Simulation summary

Q: What does PBEsol+DMFT give for Ir substituting for Co (Ir<sub>Co</sub>) in Zr<sub>5</sub>CoSb<sub>3</sub> in P6<sub>3</sub>/mcm (sublattice concentration 1/4)?
A: The largest lasting moment of a d shell in the paramagnet is 0.297 μB and the largest instantaneous moment of a d shell is 1.481 μB.

Q: What does PBEsol+DMFT give for Ni substituting for W (Ni<sub>W</sub>) in scheelite-type BaWO<sub>4</sub> (sublattice concentration 1/8)?
A: The largest lasting moment of a d shell in the paramagnet is 0.000 μB and the largest instantaneous moment of a d shell is 1.291 μB.

Q: What does PBEsol+DMFT give for the (10-10) Ca<sub>3</sub>MnGa<sub>3</sub>Ge<sub>2</sub> surface in P-62m (film 6.0 angstroms in thickness)?
A: The largest lasting moment of a d shell in the paramagnet is 3.547 μB and the largest instantaneous moment of a d shell is 3.673 μB.

Task: estimate the PBEsol+DMFT result for Mn<sub>2</sub>CoNi in I-4m2.
Answer: largest lasting moment of a d shell in the paramagnet 2.122 μB and largest instantaneous moment of a d shell 2.785 μB

Task: estimate the PBEsol+DMFT result for Al substituting for Ni (site 1 of 3) in CoNi7 in P-6m2 (1 in 21).
Answer: largest lasting moment of a d shell in the paramagnet 1.220 μB and largest instantaneous moment of a d shell 1.741 μB

Q: What does PBEsol+DMFT give for Cd substituting for Mn (site 1 of 2) in Mn4CrSe8 in R-3m (1 in 8)?
A: The largest lasting moment of a d shell in the paramagnet is 4.365 μB and the largest instantaneous moment of a d shell is 4.425 μB.

Q: What does PBEsol+DMFT give for Cr substituting for Ge (Cr<sub>Ge</sub>) in Ni<sub>2</sub>Ge in P6<sub>3</sub>/mmc (doped with 16.7% chromium)?
A: The largest lasting moment of a d shell in the paramagnet is 3.669 μB and the largest instantaneous moment of a d shell is 3.880 μB.

Task: estimate the PBEsol+DMFT result for Mo substituting for Ga (Mo<sub>Ga</sub>) in chalcopyrite CuGaTe<sub>2</sub> in I-42d (sublattice concentration 1/10).
Answer: largest lasting moment of a d shell in the paramagnet 1.136 μB and largest instantaneous moment of a d shell 1.909 μB

Task: estimate the PBEsol+DMFT result for a neutral vacant Si site (Va<sub>Si</sub>) in SrMo<sub>2</sub>Si<sub>2</sub>C in P4/mmm (simulation box of 24 atoms).
Answer: largest lasting moment of a d shell in the paramagnet 0.167 μB and largest instantaneous moment of a d shell 1.739 μB

Q: What does PBEsol+DMFT give for the (001) LiMnF<sub>4</sub> surface in P2<sub>1</sub>/c (film 13.1 angstroms in thickness)?
A: The largest lasting moment of a d shell in the paramagnet is 3.928 μB and the largest instantaneous moment of a d shell is 3.981 μB.

Task: estimate the PBEsol+DMFT result for TaCo<sub>6</sub>Al<sub>5</sub> in Cmmm.
Answer: largest lasting moment of a d shell in the paramagnet 0.275 μB and largest instantaneous moment of a d shell 1.375 μB

Task: estimate the PBEsol+DMFT result for a neutral vacant Mn site (Va<sub>Mn</sub>) in YMnRuC<sub>2</sub> in I-4m2 (simulation box of 25 atoms).
Answer: largest lasting moment of a d shell in the paramagnet 0.159 μB and largest instantaneous moment of a d shell 1.845 μB